Simulation summary

## TaNbMo₂Se₈, ultrathin sheet, uniaxially strained in-plane by +1.5%, normal to a shortest lattice vector
DFT (LDA) results
electron work function: 5.74 eV

## CuCo2I6, sheet
DFT-PBE results
electron work function: 4.92 eV

## Nb₂Mo₂S₅Se₃, ultrathin sheet, in-plane ε_xx = ε_yy = +2%
PW91 results
electron work function: 5.92 eV

## SnSeTe, ultrathin sheet, in-plane ε_xx = ε_yy = +3.6%
DFT (LDA) results
remark: doubtful
electron work function: 5.54 eV

## InCr₂FeO₄F₄, ultrathin sheet
DFT-PBE results
remark: not the ground state; doubtful
electron work function: 6.15 eV

## cerium tritelluride, ultrathin sheet
DFT (LDA) results
remark: doubtful
electron work function: 4.80 eV

## CdGeSe₃, ultrathin sheet
DFT (LDA) results
remark: doubtful
electron work function: 6.27 eV

## WPI, ultrathin sheet, in-plane ε_xx = ε_yy = -3%
DFT (LDA) results
remark: doubtful
electron work function: 3.16 eV

## ZrTiP₂Cl₂, ultrathin sheet
DFT-PBE results
remark: doubtful
electron work function: 5.55 eV

## Mo₂ZrSe₆, ultrathin sheet
DFT-PBEsol results
remark: doubtful
electron work function: 5.10 eV

## TaMo3S8, sheet, on the lattice of TaMo3Se8
r²SCAN+rVV10 results
electron work function: 6.06 eV

## PdPtAsI, sheet, -1% biaxial strain in its plane
DFT-PBEsol results
remark: doubtful
electron work function: 4.78 eV

## GeIn₂Te₄, ultrathin sheet, in-plane ε_xx = ε_yy = +0.75%
DFT-r2SCAN results
electron work function: 5.35 eV

## vanadium diselenide, ultrathin sheet
DFT-PBE results
electron work function: 4.99 eV

## CuBi2S4, sheet, on the lattice of MnBi2S4
DFT-r2SCAN results
electron work function: 5.91 eV

## Ta₂SiSe₂, ultrathin sheet, lattice parameters set to Ta₂SiS₂ values
DFT-PBEsol results
electron work function: 4.70 eV